Simulation summary

r²SCAN run on B2 O6 Sn1 Zn1 (R-3, rhombohedral), at 300 K finished: κL along a = 11 W/m·K, κph ∥ b = 11 W/m·K, κ_lat (c axis) = 8.4 W/m·K
r²SCAN run on Ca2GeO4 (Fddd), at 300 K finished: κL = 7.2 W/m·K, κL (isotopically pure) = 7.3 W/m·K, phonon thermal conductivity for a grain size of 100 nm = 5.0 W/m·K, thermal diffusivity due to phonons = 3.1 mm²/s, CV per unit volume = 2.30 MJ/(m³ K), heat-capacity-weighted anharmonic linewidth-to-frequency ratio in percent = 2.1; vs lab value: Ca2GeO4 (cunyite, Pnma): thermal conductivity 0.03 W/(cm K) (298 K, Cr4+-doped laser crystal)
r²SCAN run on As1 Ru1 Sb1 (Pmn21, orthorhombic), at 600 K finished: κL = 11 W/m·K, κL (isotopically pure) = 12 W/m·K, phonon thermal conductivity for a grain size of 100 nm = 8.1 W/m·K, thermal diffusivity due to phonons = 5.4 mm²/s, CV per unit volume = 2.13 MJ/(m³ K), heat-capacity-weighted anharmonic linewidth-to-frequency ratio in percent = 0.66
r²SCAN run on F6 Pd1 Sn1 (P-31c, trigonal), at 600 K finished: κL along a = 1.8 W/m·K, κph ∥ b = 1.8 W/m·K, κ_lat (c axis) = 2.7 W/m·K
r²SCAN run on Hf1 Mg1 O6 W1 (P42nm, tetragonal), at 600 K finished: κL along a = 3.2 W/m·K, κph ∥ b = 3.2 W/m·K, κ_lat (c axis) = 2.9 W/m·K
r2SCAN+U run on Ni1 O4 Ti1 Zn1 (Imma, orthorhombic), at 600 K finished: κL along a = 5.0 W/m·K, κph ∥ b = 7.2 W/m·K, κ_lat (c axis) = 4.6 W/m·K
r²SCAN run on Al2 O6 Sr1 Te1 (C2/c, monoclinic), at 600 K finished: κL = 3.0 W/m·K, κL (isotopically pure) = 3.0 W/m·K, phonon thermal conductivity for a grain size of 100 nm = 2.4 W/m·K, thermal diffusivity due to phonons = 1.1 mm²/s, CV per unit volume = 2.70 MJ/(m³ K), heat-capacity-weighted anharmonic linewidth-to-frequency ratio in percent = 3.6
r²SCAN run on Cu1 O7 P2 Pb1 (P21/c, monoclinic), at 300 K finished: κL along a = 0.92 W/m·K, κph ∥ b = 1.7 W/m·K, κ_lat (c axis) = 1.4 W/m·K
r²SCAN run on F4 K1 Sm1 (Pnma, orthorhombic), at 600 K finished: κL = 1.6 W/m·K, κL (isotopically pure) = 1.6 W/m·K, phonon thermal conductivity for a grain size of 100 nm = 1.4 W/m·K, thermal diffusivity due to phonons = 0.58 mm²/s, CV per unit volume = 2.76 MJ/(m³ K), heat-capacity-weighted anharmonic linewidth-to-frequency ratio in percent = 7.1
r²SCAN run on Ba1 Ge2 O5 (Cmce, orthorhombic), at 600 K finished: κL along a = 3.5 W/m·K, κph ∥ b = 2.7 W/m·K, κ_lat (c axis) = 1.4 W/m·K
r2SCAN+rVV10 run on CaIn2P2 (R-3m), at 300 K finished: κL = 7.4 W/m·K, κL (isotopically pure) = 7.4 W/m·K, phonon thermal conductivity for a grain size of 100 nm = 3.8 W/m·K, thermal diffusivity due to phonons = 4.7 mm²/s, CV per unit volume = 1.56 MJ/(m³ K), heat-capacity-weighted anharmonic linewidth-to-frequency ratio in percent = 1.5
r²SCAN run on O4 Y2 Zn1 (C2/m, monoclinic), at 300 K finished: κL along a = 2.3 W/m·K, κph ∥ b = 1.8 W/m·K, κ_lat (c axis) = 2.5 W/m·K
r2SCAN+U run on C2 Ca1 Ni1 O6 (R-3, rhombohedral), at 300 K finished: κL along a = 7.3 W/m·K, κph ∥ b = 7.3 W/m·K, κ_lat (c axis) = 6.0 W/m·K
r2SCAN+U run on Mg2Mn(PO4)2 (P21/c), at 300 K finished: κL along a = 6.0 W/m·K, κph ∥ b = 4.5 W/m·K, κ_lat (c axis) = 6.1 W/m·K
r2SCAN+rVV10 run on ordered Mg0.25Cd0.75Te (I-42m, tetragonal), at 300 K finished: κL along a = 4.1 W/m·K, κph ∥ b = 4.1 W/m·K, κ_lat (c axis) = 3.8 W/m·K
r²SCAN run on Cs2 O4 U1 (I4/mmm, tetragonal), at 600 K finished: κL = 2.0 W/m·K, κL (isotopically pure) = 2.0 W/m·K, phonon thermal conductivity for a grain size of 100 nm = 1.8 W/m·K, thermal diffusivity due to phonons = 1.0 mm²/s, CV per unit volume = 1.92 MJ/(m³ K), heat-capacity-weighted anharmonic linewidth-to-frequency ratio in percent = 6.1